DFT results

- B2 GdZn: r2SCAN meta-GGA net spin moment 3.87 μ_B/atom; vs measured: saturation moment per atom = 3.75 μB (printed per Gd atom)
- orthorhombic ruthenium silicide (RuSi2) (No. 64): r2SCAN meta-GGA formation energy -0.57 eV atom⁻¹; vs measured: RuSi2 (phase not stated): formation enthalpy = -16 kcal/mol (298 K)